Computed values

Cd2ZnHg5S6Se2 (#1) | DFT (PBEsol) | formation enthalpy: -0.34 eV per atom
LaSnSbO6 (#162) | SevenNet-0 (machine-learned potential) | formation enthalpy: -2.16 eV per atom
cubic Y2O3 (Ia-3) | vdW-DF-cx (remark: doubtful: it includes the strain energy of another functional's geometry) | formation enthalpy: -3.85 eV per atom; vs experimental value: formation enthalpy = -1906.7 kJ/mol, or -3.9523 eV/atom
Sr2IrGaO6 (#12) | MACE-MPA-0 (machine-learned potential) | formation enthalpy: -2.05 eV per atom
InGaAsP (#1) | hybrid DFT (HSE06) | formation enthalpy: -0.33 eV per atom
Ag8Cu (#162) | hybrid DFT (HSE06) (remark: doubtful: it includes the strain energy of another functional's geometry) | formation enthalpy: 0.03 eV per atom
SnInSbTe4 (R3m) | rev-vdW-DF2 | formation enthalpy: -0.22 eV per atom
Ca3Pt4Ga2 (C2/m) | vdW-DF-cx (remark: doubtful: it includes the strain energy of another functional's geometry) | formation enthalpy: -0.85 eV per atom
Sc4CuAu3Ga4 (#6) | TM (remark: doubtful: it includes the strain energy of another functional's geometry) | formation enthalpy: -0.68 eV per atom
ZrTa2Fe3 (#123) | SevenNet-l3i5 (machine-learned potential) | formation enthalpy: -0.26 eV per atom
Co5Pt2 (#12) | MACE-MPA-0 (machine-learned potential) | formation enthalpy: -0.06 eV per atom
Ta3Nb3Mo2 (#166) | DFT (r2SCAN) | formation enthalpy: -0.04 eV per atom
Sc8Ag4LiMg2Cu (#44) | DFT (PBEsol) | formation enthalpy: -0.15 eV per atom
Ag2HgGeS3Se (#8) | DFT (PBEsol) | formation enthalpy: -0.22 eV per atom
Mn8Co (I4/mmm) | SevenNet-0 (machine-learned potential) (remark: not the ground state) | formation enthalpy: -0.03 eV per atom
MgZn3O4 (#11) | MACE-MPA-0+D3(BJ) (machine-learned potential) | formation enthalpy: -1.86 eV per atom